DFT results

When TaW3Ir2 (space group Cmmm) is calculated with r2SCAN, the formation energy is -0.20 eV per atom. When K2CP2 (space group C2/m) is calculated with r2SCAN (remark: doubtful), the hole mass (harmonic mean over directions) is 1.507 m_e. When In8Cu2AuPd (space group I4/mmm) is calculated with MS-PBEl, the formation energy is -0.21 eV per atom. When Cu7Pt3 (space group Amm2) is calculated with EAM (force field), the bulk modulus is 150 GPa. When GaFeLa3S7 (space group P63) (spins ferromagnetic) is calculated with HSE12s, the net magnetic moment is 0.00 μB per atom. We ran PET-OMAD-S (machine-learned potential) on Mo2ZrSiC4 (space group P3m1) (+0.5% biaxial strain in the (11-20) plane) and found that its volume is 12.8 Å³ per atom. When Hf2GeSiO8 (space group P2/m) is calculated with MACE-MPA-0 (machine-learned potential), the formation energy is -2.88 eV per atom. We ran HSE06 on In3GeBi (space group P21/m) and found that its calculated band gap is 0.00 eV. When TiAl2BaO6 (space group R32) is calculated with MACE-MPA-0 (machine-learned potential), the volume is 11.2 Å³ per atom. We ran PBEsol+DMFT on V2CSb (space group P63/mmc) (+4.5% biaxial strain in the (0001) plane, other dimensions held) and found that its largest lasting moment of a d shell in the paramagnet is 0.283 μB, its largest instantaneous moment of a d shell is 1.846 μB and its mass enhancement of the quasiparticles is 1.281. We ran MACE-MPA-0+D3(BJ) (machine-learned potential) on CSe2 (space group P42/mnm) and found that its volume is 29.3 Å³ per atom. We ran LDA on Ta2MoTe6 (space group C2/m) (remark: doubtful: it includes the strain energy of another functional's geometry) and found that its formation energy is -0.31 eV per atom.